compound & symmetry & case & method & remark & result \\
\hline
OH-terminated α-cristobalite SiO2(101) with 4.9 single Si-OH groups per nm² & - & band of the torsion of OH bonded to Ta (mixed with the Ta-O stretch of OH bonded to Ta; the higher in wavenumber of 2 such; one mode per cell) at the reacting site before the step Ta-O-H* + HfCl4 → Ta-O-HfCl3* + HCl (earlier: TaCl5 binds at O-H and loses Cl as HCl, then H2O replaces the grafted group's Cl with OH, releasing HCl (four times)), 1.6 nm² cell & r²SCAN+rVV10 & such values missed their lab check in r2SCAN+rVV10; less sure, as it couples to atoms that were held & band position (harmonic approximation) 767 cm⁻¹ \\
elementary step Ir(CH2CHCH2)(CO)3* → Ir(CH2CHCH)(CO)3* + H* on O-covered Ir(111) with 7.4 preadsorbed O atoms per nm² & - & 1.61 nm² cell & r²SCAN+rVV10//rev-vdW-DF2 & the same calculation in rev-vdW-DF2 missed its lab check on clean surfaces' barriers; a ligand is bound by another atom than usual; an adsorbed state may be short-lived; the barrier may be far too high, as the path may not begin at the reactant's lowest pose & intrinsic activation energy of the surface step, from the adsorbed reactant 1.20 eV \\
bare Ti(0001) & - & surface Ti atom (bonded to H and 9 Ti, and to N and C of the adsorbate; 0.1 Å above the adsorbate-free surface's top heavy atom) beside reacted SiMe2(NMe2)2 (split into C4H10NSi (on Ti), 2 × H (on Ti) and C2H6N (on Ti)), coverage 0.84 per nm² & r²SCAN ΔSCF on r²SCAN+rVV10 geometries & its lab check passed, but had no case like this; other products may be lower & Ti 2p3/2 binding energy (referenced to the Fermi level, calibrated to one measured line) 453.84 eV; titanium 2p3/2 core-electron binding energy shift (ΔCEBE) from the same level in the substrate 0.11 eV; Ti 2p3/2 CLS in the initial-state approximation, relative to the substrate peak 0.23 eV; relaxation contribution to the Ti 2p3/2 chemical shift with respect to the substrate peak -0.12 eV \\
diamond cubic Si & - & Cr_{i}-Au_{Si} pair, net spin 3 μB at charge 0 and 4 μB at charge -1 & HISS + one-dimensional multiphonon theory with HSE06 coupling & from an extrapolated curve; such values missed their lab check badly, and real capture can be far faster & electron capture cross section by direct multiphonon emission at 300 K for the defect in charge state 0 1.8e-15 cm² \\
interstitial O in amorphous InGaZnO4 (cooled at 270 K/ps) & - & at a site where it rests at charge 0 as a peroxide ion, with O bonded to Ga at 1.84 Å, Zn at 2.01 Å, and O bonded to In at 2.13 Å & HSE06 (relaxed in HSE06) & a learned potential made the glass; not checked against measurements, and a related check on crystals missed; the RPA puts such levels lower in energy; one site in one model & (0/2-) thermodynamic transition level below the conduction band edge 1.15 eV \\
fourth transition state in the aqueous cleavage of the Ge-Ge bond of Ge(OGeH3)3-GeH3 (a cluster model of germanium under its native oxide) by F⁻ & - & 3 further explicit waters, etchant at 1 mol/L, associative path; at this point: H transfer & B3LYP-D4/C-PCM & - & Ge-Ge bond distance (bond to the leaving group) 4.219 Å; imag. freq. (abs. value) 1242 cm⁻¹ \\
monoclinic HfO2 & - & Ag_{Hf} center, charge +2, spin 1/2, about C1 symmetry, nucleus: Hf with 7 O at 2.01 to 2.28 Å, 2.2 Å from the atom with the most spin, mean of 2 alike & hybrid DFT (HSE06) & the isotropic part lacks core polarization & ¹⁷⁷Hf isotropic hyperfine parameter a_iso -15.0 MHz; ¹⁷⁷Hf dipolar HFC A_dip (A∥ = A_iso + 2A_dip) 0.76 MHz \\
Al(N(CH3)2)2(MeCp) adsorbed on Al-terminated D023-ZrAl3(110) & - & - & rev-vdW-DF2 & - & nearest-neighbour distance from adsorbate Al to surface Al 2.78 Å; shortest Al-Zr distance (adsorbate Al, surface Zr) 2.99 Å; shortest N-Al distance (adsorbate N, surface Al) 2.02 Å; largest C-C bond length inside the adsorbate 1.50 Å; Al–C bond distance in the adsorbate 2.13 Å; maximum Al-N bond length within the adsorbate 2.01 Å \\
Ni in place of an interfacial Sc atom in the Al3Sc(111)/Ti(0001) coincidence cell & - & one solute atom per 0.87 nm², matched at 1:4 surface cells, rotated by 0°, Ti strained by -1.6% and -1.6% & DFT (r2SCAN) & this method missed its lab check; an idealized interface, with no sites tried inside the Ti; the conductor would break within itself first & Rice-Wang embrittlement energy per solute atom, signed negative for embrittlers and positive for cohesion enhancers, solute ending up on the Ti fracture surface 1.94 eV; ΔW_sep per unit area, solute staying with the Ti slab on separation 0.36 J m⁻² \\
aqueous cleavage of the Si-N bond of Si(SiH3)3-NHSiH3 (a cluster model of silicon-rich nitride) by F⁻ & - & 3 further explicit waters, etchant at 1 mol/L, associative path & ωB97M-V/SMD//B3LYP-D4 & this method missed its lab check & G_rel of the reactant complex (RC) at 25 °C, with the infinitely separated reactants set to zero 34.4 kJ/mol; Gibbs free energy of the first transition state (Si-F bond formation) relative to the separated reactants at 25 °C 54.4 kJ/mol; relative Gibbs energy of intermediate 1 (adduct, 25 °C, separated reactants = 0) 38.7 kJ/mol; TS2 free energy referenced to the free reactants (H-transfer step, T = 25 °C) 72.7 kJ/mol; G_rel of intermediate 2 (adduct, 25 °C, reference: reactants at infinite separation) 69.6 kJ/mol \\
rutile TiO2 with 1 Zn for Ti and 1 interstitial Zn in 16 formula units & - & lowest arrangement found, stress-free, space group Cm & r²SCAN+rVV10 & not checked against measurements; the rutile cell can't hold a distortion that may lower it & mean titanium–ligand distance 1.947 Å; minimum first-shell bond length R_min of Ti 1.812 Å; effective coordination number (ECN) of titanium 5.6; maximum displacement d_max of Ti from its ideal site 0.29 Å; mean zinc–ligand distance 1.999 Å; minimum first-shell bond length R_min of Zn 1.886 Å \\
N-substituted SiGe (F-43m, 0.926% N occupancy on the Ge site, 2.2×10²⁰ cm⁻³) & - & ordered alloy, periodic array of neutral dopants, at the undoped r2SCAN lattice, site symmetry 3m, no spin-orbit coupling & TASK on r²SCAN geometries & not checked against measurements & VBM shift upon doping, with host-core alignment -0.014 eV; unfolded spectral weight of the valence band maximum 95 %; atom-projected weight of N at the valence band edge EV 0.5 %; valence-band-edge spin splitting ΔEv (minority − majority) -0.013 eV \\
a-In-Zn-O (cation ratio In:Zn = 1:3) & - & Zn atom (bonded to 4 O; 3.40 Å from the defect) at an O vacancy (charge 0; the missing O was bonded to 1 In and 3 Zn; nearest metals Zn at 1.6 Å, Zn at 1.8 Å, Zn at 1.8 Å, In at 2.6 Å and Zn at 3.1 Å) & DFT (r2SCAN) & such values missed their lab check; a learned potential made the glass & ⁶⁷Zn quadrupole coupling constant (C_Q) -12.7 MHz; asymmetry parameter η of the electric field gradient tensor 0.56 \\
Ge(100)-(2×1)-Cl phase with all dimers doubly occupied as Cl–Ge–Ge–Cl & - & band of the Ge-Cl stretch of Cl bonded to Ge (8 modes per cell), 1.3 nm² cell & r²SCAN+rVV10 & not checked against measurements & integrated IR absorption intensity per cell, polarised along the surface normal 63 km/mol \\
β-Si3N4 & P63/m & Mg on Si's site next to interstitial O, charge -1, spin 1/2, about Cs symmetry, nucleus: N with 2 Si at 1.64 to 1.66 Å and 1 Mg at 1.92 Å, 2.75 Å from the atom with the most spin, mean of 2 alike & hybrid DFT (HSE06) & - & a_iso(¹⁴N) 0.60 MHz; dipolar hyperfine coupling T of ¹⁴N (A∥ = A_iso + 2T) 1.10 MHz; ¹⁴N nuclear quadrupole coupling constant 1.54 MHz; ηQ 0.18; net unpaired spin inside the atomic Voronoi polyhedron 0.017 electrons; p contribution to the site's PAW-sphere spin magnetisation 0.012 electrons \\
monoclinic ZrO2 & P21/c, No. 14 & Ta_{Zr} center, charge 0, spin 1/2, about C1 symmetry, nucleus: O with 1 Ta at 2.01 Å and 2 Zr at 2.10 to 2.16 Å, 2.01 Å from the atom with the most spin & hybrid DFT (HSE06) & - & p contribution to the site's PAW-sphere spin magnetisation -0.003 electrons \\
fluorinated hexagonal La2O3(0001) with F in a reconstructed form, loaded with 1.7 HF molecules per nm² & - & reaction HF(g) → HF(surface, split or whole), 1.20 nm² cell & r²SCAN+rVV10 & not checked against measurements; a rebuilt layer, which a real surface needn't reach & average reaction energy from zero to this coverage -1.39 eV; interval-averaged reaction energy (coverage from 0.8/nm² to the current coverage) -1.44 eV \\
the aqueous cleavage of the Si-C bond of SiF3-C2H5 (a cluster model of a low-k film, as made or after a plasma) by OH⁻ & - & 3 further explicit waters, etchant at 1 mol/L, an alternative to the lowest path found, associative path & r²SCAN-D4/SMD//B3LYP-D4 & this method missed its lab check & activation free energy at 25 °C (largest rise from the reactants or any earlier minimum) 130.1 kJ/mol \\
reaction Al(hfac)I2* → AlI2* + hfac* on Al/Cu-terminated η2-CuAl(001) (axes b < c < a) & - & hfac: hexafluoroacetylacetonate & rev-vdW-DF2 & this method missed its lab check; DFT didn't follow the whole path & intrinsic activation energy of the surface step, from the adsorbed reactant 0.61 eV; transition-state energy relative to the gas-phase reactant -2.34 eV \\
reaction SiH3Cl* → SiH3* + Cl* on Si-terminated C54-TiSi2(111) precovered with 3.9 (Cp) per nm² & - & 1.82 nm² cell & r²SCAN+rVV10//rev-vdW-DF2 & the same calculation in rev-vdW-DF2 missed its lab check on clean surfaces' barriers; the layer has a lower arrangement that the search missed; the surface itself rearranges; DFT didn't follow the whole path & intrinsic activation energy of the surface step, from the adsorbed reactant 1.18 eV; transition-state energy relative to the gas-phase reactant 0.77 eV \\
aqueous cleavage of the Si-O bond of Si(CH3)2-O in the ring Si(CH3)2O(SiH2O)3 (a cluster model of a low-k organosilicate) by water & - & 3 further explicit waters, in pure water, direct path with no adduct & r²SCAN-D4/SMD//B3LYP-D4 & this method missed its lab check; the change with temperature is unreliable & lg(k/s⁻¹) per bond from Eyring theory in pure H2O at 80 °C -6.2; lg(k/s⁻¹) per bond from Eyring theory in pure H2O at 160 °C -4.5 \\
TiC & Fm-3m & interstitial Cd & PBEsol on r²SCAN geometries & not checked against measurements; it pushes an atom of C off its site & dissolution energy of Cd, referenced to bulk Cd 8.03 eV \\
wurtzite GaN & P63mc & Ca on Ga's site next to Ca on Ga's site, charge -1, spin 1/2, about Cs symmetry, nucleus: N with 4 Ga at 1.93 to 1.96 Å, 2.94 Å from the atom with the most spin, mean of 2 alike & DD-PBE0 on HSE06 geometries & - & a_iso(¹⁴N) 3.41 MHz; dipolar hyperfine coupling T of ¹⁴N (A∥ = A_iso + 2T) 2.52 MHz; ¹⁴N nuclear quadrupole coupling constant 0.28 MHz; net unpaired spin inside the atomic Voronoi polyhedron 0.044 electrons \\
near-interfacial O_i defect in an a-La2O3/a-SiO2 stack & - & 2.7 Å into the amorphous La2O3 from interface 1, bonded to 2 La + 1 O at charge 0, bonded to 3 La + 1 Si at charge -2 & TASK & one site in one model; shallow levels aren't counted; includes a wider rearrangement of the stack; the defect moves or rebonds away from this site & stable charge state at the VBM of amorphous La2O3 0.00 e; stable charge state at the CBM of amorphous La2O3 -2 e \\